Computed values

r2SCAN on HSE06 geometries predicts that a vacant zirconium site (VZr) in monoclinic zirconium dioxide (charge -3, spin 1/2, about C1 symmetry, nucleus: Zr with 7 O at 1.92 to 2.32 Å, 2.12 Å from the atom with the most spin) (remark: this charge is never the stable one; the isotropic part lacks core polarization; in a test radical the isotropic part was over 25% off the all-electron value) has an axial ⁹¹Zr hyperfine coupling b (A∥ = a + 2b) of -1.47 MHz.